At the DFT-HSE06 level, phosphorus on the vanadium site (P_V) (site 1 of 3) in pentavanadium octasulfide (C2/m) (5% P) shows a net spin magnetization integrated over the cell of 34 Bohr magnetons and a largest single-site spin moment (m_max) of 1.947 Bohr magnetons.

At the vdW-DF3-opt1 level, potassium permanganate(001) (Pnma) (11.1 Å film) (remark: doubtful: it includes the strain energy of another functional's geometry) shows a surface energy per unit area of 0.24 J m-2.

According to DFT (LDA), La3Te2S(10-10) (P-3m1) (11.2 Å film) has a near-Fermi-level density of states (DOS, window half-width ≈ 0.2 eV) of 0.833 states/eV per atom.

At the DFT-PBEsol level, Si4As3NO2 (P1) (remark: doubtful: the cell and its end members may not have kept one structure) shows a Si2N2O–Si2As2O mixing energy (Cmc21 endmembers as reference) of 102.1 meV/atom.

According to r2SCAN+rVV10, a neutral nickel vacancy defect (Vac_Ni) in CuNi (P6_3/mmc) (36-atom cell) has a spin polarization near the Fermi level of -46.27 % and a largest single-site spin moment (m_max) of 0.514 Bohr magnetons.

At the DFT-HSE06 level, a neutral nickel antisite on the scandium site (Ni_Sc) (next to 12 Ni and 4 Sc) in InNi8Sc3 (R3m) (36-atom cell, from the pure elements) (remark: doubtful: it includes the strain energy of another functional's geometry) shows a ΔEf of 1.14 eV.

According to PBE0, Cu substituting for Zn in Ca2ZnN2 (I4/mmm) (1 in 5) has a calculated energy gap between occupied and unoccupied states of 0.000 eV.

According to PET-OMat-S (machine-learned potential), Ni2TiHf2 (Immm) has a ΔHf of -0.34 eV atom⁻¹.

At the SCAN level, HgCu2GeTe2S2 (Fmm2) shows an optical reflectance for 589 nm light of 33.12 %, a n(589 nm) of 3.084, an imaginary refractive index (589 nm) of 1.330, a n(193 nm) of 1.885 and an imaginary refractive index (193 nm) of 1.952.

At the r2SCAN+rVV10 level, HNiOCl(11-20) (P6_3mc) (5.0 Å film) shows a surface energy per unit area of 0.73 J m-2.

According to DFT-HSE06, lithium on the tantalum site (Li_Ta) in Co2Ta (Fd-3m) (1 in 8) (remark: doubtful) has a net spin magnetization integrated over the cell of 35.04 Bohr magnetons.

According to DFT-HSE06, neutral interstitial oxygen (O_i) in CuZrSc4 (P4/mmm) (24-atom cell, from the pure elements) (remark: doubtful: it includes the strain energy of another functional's geometry) has a ΔEf of -6.11 eV.

According to TM, silicon on the indium site (Si_In) in chalcopyrite silver indium sulfide (I-42d) (1 in 8) has a substitution energy of 0.78 eV.

According to DFT-r2SCAN, W5Nb4(100) (I4/mmm) (4.8 Å film) has a near-Fermi-level density of states (DOS, window half-width ≈ 0.2 eV) of 1.323 states/eV per atom.

At the r2SCAN+D3(BJ)-ATM level, lanthanum on the strontium site (La_Sr) in AgWSr2O6 (C2/m) (1 in 6) shows a near-Fermi-level density of states (DOS, window half-width ≈ 0.4 eV) of 0.205 states/eV per atom.

At the r2SCAN+rVV10 level, a neutral fluorine vacancy defect (Vac_F) (site 2 of 2) in CuAgBa2Te2F2 (P-4m2) (32-atom cell, from the pure elements) (remark: doubtful: it includes the strain energy of another functional's geometry) shows a ΔEf of 6.56 eV.

According to DFT-PBEsol, chromium on the germanium site (Cr_Ge) in Hf3Ge2 (P4/mbm) (1 in 12) has a substitution energy of 2.85 eV.

According to MS0, Y2SbO2 (Fmmm) has a calculated band gap of 0.00 eV.

At the OFR2 level, PdBaP (P2_13) shows a near-Fermi-level density of states (DOS, window half-width ≈ 0.4 eV) of 0.434 states/eV per atom.

At the DFT-HSE06 level, SnIn2S(110) (I-42d) (6.6 Å film) shows an ionization potential of 4.64 eV.

According to DFT-PBEsol, As substituting for Ge (4-fold site) in YPt2Ge2 (Cmme) (1 in 12) has a length of lattice vector a of 5.896 Å, a b lattice parameter of 5.945 Å, a unit-cell edge length c of 10.36 Å, a mean dopant-site bond length (CN = 4) of 2.518 Å and a ΔV_atom/V_atom of 0.351 %.

At the DFT-PBEsol level, Pt2SrGe (P6_3/mmc) shows a ΔHf of -0.70 eV atom⁻¹.

According to DFT (LDA), aluminum on the nickel site (Al_Ni) in wolframite-type nickel molybdate (1 in 4) (remark: not the ground state) has a net spin magnetization integrated over the cell of 4.999 Bohr magnetons and a largest single-site spin moment (m_max) of 1.297 Bohr magnetons.

According to DFT-HSE06, ordered Rb0.5K1.5NaAs(11-20) (P3m1) (10.6 Å film) has a calculated band gap of 0.59 eV.